Computed values

Q: What does r2SCAN+rVV10 give for the band of the antisymmetric As-H stretch of AsH2 bonded to Ge (one mode per cell) at the reacting site after the step AsH3(g) → AsH2* + H* (at the two atoms of one dimer (bare Ge and bare Ge)) on otherwise H-terminated Si(001)-2×1 (2.4 nm² supercell) (remark: not checked against measurements; this method's intensities are noisy on Si and Ge, and weak ones by twofold or more; the product may have lower forms)?
A: The infrared intensity I⊥ (per cell, field perpendicular to the surface plane) is 4.5 km/mol.

Q: What does rev-vdW-DF2 give for the band of the bend of OH bonded to Hf and Si (one mode per cell) at the reacting site after the step O-HfCl3* + H2O → O-HfCl2(OH)* + HCl (earlier: HfCl4 binds at O-H and loses Cl as HCl) on α-cristobalite SiO2(101) surface with 4.9 single silanol groups per nm² (1.6 nm² supercell) (remark: not checked against measurements; the product may have lower forms)?
A: The infrared intensity I⊥ (per cell, field perpendicular to the surface plane) is 230 km/mol.

Q: What does DFT-PBEsol give for the band of the symmetric N-H stretch of hydrogen-bonded NH2 bonded to Si (6 modes per cell) on β-Si3N4(10-10) with 4.5 NH2 and 4.5 NH per nm² (1.3 nm² cell) (remark: not checked against measurements; rough, from few k-points)?
A: The IR intensity per cell summed over both in-plane directions is 1700 km/mol.